DFT results

chalcopyrite CuBS2 by B3LYP => energy of formation -0.43 eV per atom
CsCo3Ge4 (space group R-3m) by r²SCAN+rVV10 => share of the equilibrium shape on its main form of face 82 %, flatness of the equilibrium shape 8.17, elongation of the equilibrium shape 1
Ni6Mo2As2O17 (space group R32) by r²SCAN+U+rVV10 => calculated least direct gap 3.23 eV
TiO(NO3)2 (space group Imm2) by r²SCAN+U+rVV10 => density 2.16 g/cm³
Sn7HfAlGa15O40 (space group No. 1) by r²SCANh => net moment 0.00 μB per atom
InCd2Mg6Se9 (space group No. 1) by HSEsol => energy of formation -1.12 eV per atom
Sc4SbAs3 (space group No. 221) by r²SCAN+rVV10 => density 5.06 g/cm³, energy above competing phases 54 meV/atom, cohesive energy 5.04 eV/atom, states at Fermi level 0.12 per eV per atom
Hf8CuC4S8 (space group No. 156) by r2SCAN => energy of formation -1.38 eV per atom
Pt4Li2GeSi (space group No. 123) by r²SCAN+rVV10 => net moment 0.00 μB per atom
RuMgSb (space group No. 216) by r2SCAN => net moment 0.00 μB per atom
Sn8In32CdS31 (space group No. 1) by HSEsol => volume 26.3 Å³ per atom
Ti2GeN4 (space group No. 227), (311) surface by r2SCAN => surface energy 1.73 J/m²